First-principles data

At the DFT-HSE06 level, an Y-on-Hf substitution next to a Ti-on-Hf substitution (YHf–TiHf) in orthorhombic hafnium(IV) oxide (HfO2) (space group Pca21, No. 29) (charge 0, spin 1/2, about C1 symmetry, nucleus: Ti with 7 O at 1.88 to 2.29 Å, part of the defect, 2.15 Å from the atom with the most spin) (remark: a lower, rearranged state exists; the electron may be partly the host's own) shows a net spin on the atom (in its Voronoi cell) of -0.039 electrons, a net s spin on the atom (in its PAW sphere) of -0.002 electrons, a net p spin on the atom (in its PAW sphere) of -0.003 electrons and a net d spin on the atom (in its PAW sphere) of -0.037 electrons.